The band of the antisymmetric deformation of CH3 bonded to C (mixed with the bend of CH bonded to two C and Ru; 2 modes per cell) at the reacting site after the step Ru(EtCp)2 → C14H17Ru* + H* (Ru(EtCp)2 dissociates at a C-H bond of an ethyl's CH3) on bare Ir(111) surface (lateral cell size 1.0 nm²) was studied in r²SCAN+rVV10 (remark: not checked against measurements; the product may have lower forms), where its absolute IR intensity A per cell (E-field perpendicular to the surface) equals 0.6 km/mol.
Within rev-vdW-DF2, the band of the umbrella of SiH3 bonded to Si (2 modes per cell) at the reacting site after the step Si2H6(g) → SiH3* + SiH3* (at two neighbouring top atoms (bare Si and bare Si)) on otherwise H-terminated Si(111) (lateral cell size 1.2 nm²) (remark: not checked against measurements; the product may have lower forms) is found to have an absolute IR intensity A per cell (E-field perpendicular to the surface) of 170 km/mol.
Within r²SCAN+rVV10, the band of the Si-O stretch of OH bonded to Si (mixed with the motion of the slab's own bonds; bend of OH bonded to Si; the higher in wavenumber of 2 such; 6 modes per cell) at the reacting site before the step O-MoOCl3* + H2O → O-MoOCl2(OH)* + HCl (earlier: MoOCl4 binds at O-H and loses Cl as HCl) on hydroxylated (101) face of α-cristobalite SiO₂ with 4.9 OH nm⁻² present as single silanols (lateral cell size 1.6 nm²) (remark: not checked against measurements) is found to have an absolute IR intensity A per cell (E-field perpendicular to the surface) of 750 km/mol.
The band of the bend of OH bonded to Hf and two La (the 3rd highest in wavenumber of 4 such; one mode per cell) at the reacting site before the step O-HfCl3* + H2O → O-HfCl2(OH)* + HCl (earlier: HfCl4 binds at O-H and loses Cl as HCl) on hydroxylated h-La₂O₃(0001) (10.0 OH nm⁻²) (lateral cell size 1.2 nm²) was studied in DFT (PBEsol) (remark: not checked against measurements; one of several forms of this termination; less sure, as it couples to atoms that were held; rough, from few k-points), where its total in-plane IR intensity per cell (both components added) equals 120 km/mol.
The band of the O-H stretch of hydrogen-bonded OH bonded to two Hf (the lower in wavenumber of 2 such; one mode per cell) at the reacting site after the step O-H* + (O)2HfCl2* → (O)3HfCl* + HCl (earlier: HfCl4 binds at O-H and loses Cl as HCl, then the grafted group loses Cl as HCl to another O-H; one surface proton had also moved) on hydroxylated m-HfO₂(001) (7.6 μ-OH per nm²) (lateral cell size 1.1 nm²) was studied in r²SCAN+rVV10 (remark: not checked against measurements; the product may have lower forms), where its absolute IR intensity A per cell (E-field perpendicular to the surface) equals 3.0 km/mol.
The band of the antisymmetric Al-C stretch of CH3 bonded to Al (mixed with the skeletal bend at Al bonded to two C and two O; one mode per cell) at the reacting site before the step AlMe2* → AlMe* + Me* (earlier: AlMe3 monomer dissociates at its bond to Me) on bare amorphous-InGaZnO₄ surface (lateral cell size 1.2 nm²) was studied in DFT (PBEsol) (remark: not checked against measurements; one small patch, and a learned potential made the glass), where its absolute IR intensity A per cell (E-field perpendicular to the surface) equals 1.7 km/mol.
Within r²SCAN+rVV10, the band of the C-C stretch of CH3 bonded to C (mixed with the rock of CH3 bonded to C; the higher in wavenumber of 2 such; 3 modes per cell) at the reacting site after the step Si-H* + Hf(NEtMe)4 → Si-Hf(NEtMe)3* + HNEtMe on Si0.5Ge0.5(100)-(2×1), with one H on each dimer atom (1.2 nm² cell) (remark: not checked against measurements; one random arrangement of the alloy; the product may have lower forms) is found to have an absolute IR intensity A per cell (E-field perpendicular to the surface) of 3.8 km/mol.
The band of the N-H stretch of weakly hydrogen-bonded NH bonded to two Si (2 modes per cell) at the reacting site before the step N-H* + SiCl4 → N-SiCl3* + HCl on (0001)-oriented β-Si₃N₄ with 6.0 NH₂ and 6.0 NH surface species per nm² (lateral cell size 1.5 nm²) was studied in DFT (PBEsol) (remark: not checked against measurements), where its absolute IR intensity A per cell (E-field perpendicular to the surface) equals 37 km/mol.